Computed values

Crystal	System	Functional	Remark	Trap depth Ec − Et (+1/-1) [eV]
F_O in low-density a-InGaZnO4 (5.24 g/cm³)	first shell of the O site before the defect is introduced: Ga at 1.82 Å, Zn at 1.90 Å, In at 2.11 Å	HISS	a learned potential made the glass; not checked against measurements; one site in one model	-0.04